First-principles data

LiLuO2 [Fd-3m] by hybrid DFT (HSE06) => calculated minimum direct energy gap 5.82 eV
GaSe₅SCl₃ [Cm, no. 8] by rev-vdW-DF2 => cell volume per atom 33.1 Å3/atom
germanium [I4/mmm, no. 139] by DFT (r2SCAN) => enthalpy of formation 0.10 eV atom⁻¹
KVWCl₆ [P1, no. 1] by hybrid DFT (HSE06) => cell volume per atom 29.9 Å3/atom
MnN2O2Cl4 [C2/m] by r2SCAN+rVV10 => net magnetization 0.56 μB per atom
AcHCl₂ [P6₃/mmc, no. 194] by rev-vdW-DF2 => theoretical density 5.08 g/cm^3, energy relative to the most stable decomposition products 18 meV per atom
RbInO₂ [R3̄m, no. 166] by hybrid DFT (HSE06) => calculated Eg 3.71 eV
BaCaIrH5 [P4mm] by hybrid DFT (HSE06) => calculated minimum direct energy gap 0.95 eV